Computed values

| formula | space group | system | method | remark | result |
|---|---|---|---|---|---|
| MnAt2 | C2/m, monoclinic | neutral At vacancy, supercell size: 36 atoms | rVV10 | doubtful | total spin magnetic moment of the cell 0.150 μ_B; highest spin moment of any atom 4.457 μ_B |
| BaLiSb | P6_3/mmc, hexagonal | Zn atom occupying a Li lattice site, site fraction 1/8 | PBEsol+D3(BJ) | doubtful | total spin magnetic moment of the cell 0.446 μ_B; highest spin moment of any atom 0.022 μ_B |
| FeSr4SbO8 | Cmmm, orthorhombic | neutral O vacancy (next to 1 Fe), supercell size: 28 atoms | GGA-PBEsol | not the ground state | total spin magnetic moment of the cell 8 μ_B; highest spin moment of any atom 3.483 μ_B |
| AlInO2 | R-3m, rhombohedral | neutral In vacancy, supercell size: 28 atoms | HSE12s | doubtful | total spin magnetic moment of the cell 0.250 μ_B; highest spin moment of any atom 0.021 μ_B |
| Sr4NaB3N6 | Im-3m, cubic | neutral N vacancy, supercell size: 28 atoms | r²SCAN | - | total spin magnetic moment of the cell 0.931 μ_B; highest spin moment of any atom 0.080 μ_B |
| Sb2Se2Te | R3m, rhombohedral | Re atom occupying a Sb lattice site (next to 6 Se), 12.5% Re doping | r²SCAN | - | total spin magnetic moment of the cell 2 μ_B; highest spin moment of any atom 1.243 μ_B |
| SiO2 | Cc | Ag substituting for Si (site 2 of 2), 1 in 12 | r2SCAN+D3(BJ) | doubtful: the cell isn't fully relaxed | total spin magnetic moment of the cell 3 μ_B; highest spin moment of any atom 0.801 μ_B |
| RbSO2H | C2/m | neutral Rb vacancy (5-fold site), 40-atom cell | PBEsol+SOC | - | total spin magnetic moment of the cell 0.978 μ_B; highest spin moment of any atom 0.412 μ_B; maximum on-site orbital magnetic moment (absolute value) 0.000 μ_B |
| beta-yttrium disilicate | - | Nb atom occupying a Si lattice site, site fraction 1/6 | TM | - | total spin magnetic moment of the cell 1.001 μ_B; highest spin moment of any atom 0.655 μ_B |
| VMo3Se8 | Imm2, orthorhombic | neutral Se vacancy (site 4 of 4), supercell size: 24 atoms | HSE12s | - | total spin magnetic moment of the cell 0.666 μ_B; highest spin moment of any atom 1.704 μ_B |
| Hg2AsCl2 | C2/m, monoclinic | neutral As vacancy (site 2 of 2), supercell size: 40 atoms | r2SCAN+D3(BJ) | doubtful | total spin magnetic moment of the cell 0.977 μ_B |
| VMoO5 | P4/n | In substituting for V, 1 in 4 | LDA+U | - | total spin magnetic moment of the cell 1.999 μ_B; highest spin moment of any atom 0.970 μ_B |
| K2SCl6 | Fm-3m | neutral Cl-on-S antisite, 36-atom cell | GGA-PBEsol | doubtful: the moment doesn't fit the electron count, so bands are partly filled on this k-mesh | total spin magnetic moment of the cell 0.748 μ_B; highest spin moment of any atom 0.212 μ_B |
| WRb3O3F3 | R3, rhombohedral | As atom occupying an O lattice site, site fraction 1/9 | r²SCAN | - | total spin magnetic moment of the cell 1 μ_B; highest spin moment of any atom 0.455 μ_B |
| akimotoite (magnesium metasilicate) | R-3, rhombohedral | Au atom occupying a Si lattice site, 25% Au doping | LDA | - | total spin magnetic moment of the cell 1 μ_B; highest spin moment of any atom 0.364 μ_B |
| AgGaS2 (silver gallium sulfide) | Pna2_1, orthorhombic | Cl atom occupying a S lattice site (site 2 of 2), site fraction 1/16 | GGA-PBEsol | - | total spin magnetic moment of the cell 0.926 μ_B; highest spin moment of any atom 0.204 μ_B |
| ZrSnBr6 | C2/m, monoclinic | Sb atom occupying a Sn lattice site, site fraction 1/4 | TASK | - | total spin magnetic moment of the cell 0.993 μ_B; highest spin moment of any atom 0.420 μ_B |
| zinc-blende ZnTe | - | Sc atom occupying a Zn lattice site, site fraction 1/16 | r²SCAN | doubtful: the moment doesn't fit the electron count, so bands are partly filled on this k-mesh | total spin magnetic moment of the cell 0.750 μ_B; highest spin moment of any atom 0.468 μ_B |
| Ga4Se3S | P-6m2, hexagonal | Cd atom occupying a Ga lattice site (site 2 of 4), 3.12% Cd doping | rVV10 | doubtful | total spin magnetic moment of the cell 0.117 μ_B; highest spin moment of any atom 0.012 μ_B |
| Cd3LiKO4 | Cm, monoclinic | N atom occupying an O lattice site (site 1 of 4), site fraction 1/12 | r²SCAN | - | total spin magnetic moment of the cell 1 μ_B; highest spin moment of any atom 0.752 μ_B |
| CdNa4As2 | R-3m, rhombohedral | neutral Na vacancy (10-fold site), supercell size: 28 atoms | r2SCAN+rVV10 | doubtful | total spin magnetic moment of the cell 0.259 μ_B; highest spin moment of any atom 0.024 μ_B |
| NiY2F8 | C2/m, monoclinic | neutral F vacancy (next to 1 Ni and 1 Y), supercell size: 33 atoms | r2SCAN+rVV10 | - | total spin magnetic moment of the cell 5 μ_B; highest spin moment of any atom 1.754 μ_B |
| W2Ba3O9 | R-3c, rhombohedral | Ce atom occupying a W lattice site, site fraction 1/4 | r²SCAN | - | total spin magnetic moment of the cell 2 μ_B; highest spin moment of any atom 0.395 μ_B |
| MnRbO2 | P-1, triclinic | N atom occupying an O lattice site (site 4 of 6), site fraction 1/12 | r²SCAN | not the ground state | total spin magnetic moment of the cell 23 μ_B; highest spin moment of any atom 3.352 μ_B |